Computed values

## thermal ALD of Ni2Si on Ni-terminated δ-Ni2Si(100) (axes b < a < c) from Ni(iPr-dad)2, then SiH2I2, doses: 10 Pa for 2 s then 100 Pa for 10 s, with 5 s purges, iPr-dad: 1,4-diisopropyl-1,4-diazabutadiene
a mean-field microkinetic model on optB88-vdW//rev-vdW-DF2 (worse than guessing on published processes) results
remark: this model missed its lab check; growth from the precursor alone may be false; the model has no sink for the precursor's carbon, so any that stays limits growth; some by-products' volatility is assumed; saturation is unsure, as dense layers rebuild the surface; self-limited growth, off the film's composition, with solid C favoured
net Ni growth per cycle (200 °C): 0.98 atoms/nm²
net Si growth per cycle (200 °C): 1.9 atoms/nm²

## NiSi2 growth by thermal ALD on silicon-terminated NiSi2(111) from nickel N,N'-dimethylacetamidinate, Ni(Me-amd)2, then SiH4 and finally H2, doses: 10 Pa for 2 s then 100 Pa for 10 s then 100 Pa for 10 s, with 5 s purges, Me-amd: N,N'-dimethylacetamidinate
a mean-field microkinetic model on RPBE//rev-vdW-DF2 (worse than guessing on published processes) results
remark: this model missed its lab check; growth from the precursor alone may be false; the precursor already loosens a ligand as it lands; the model has no sink for the precursor's carbon, so any that stays limits growth; saturation is unsure, as dense layers rebuild the surface; no growth of NiSi2, with solid Si3N4 favoured; that may be false, as this functional puts deposition too far uphill
net Ni growth per cycle (100 °C): 0.00 atoms/nm²
net Si growth per cycle (100 °C): 0.00 atoms/nm²

## NiSi thermal ALD (Ni(acac)2 → SiCl4 → H2) on Ni/Si-terminated NiSi(111), doses: 10 Pa for 2 s then 100 Pa for 10 s then 100 Pa for 10 s, with 5 s purges, acac: acetylacetonate
a mean-field microkinetic model on r2SCAN+rVV10//rev-vdW-DF2 (worse than guessing on published processes) results
remark: this model missed its lab check; growth from the precursor alone may be false; the model has no sink for the precursor's carbon, so any that stays limits growth; saturation is unsure, as dense layers rebuild the surface; no growth of NiSi, with solid C favoured; that may be false, as this functional puts deposition too far uphill; not yet steady
net Ni growth per cycle (300 °C): 0.026 atoms/nm²
net Si growth per cycle (300 °C): 0.012 atoms/nm²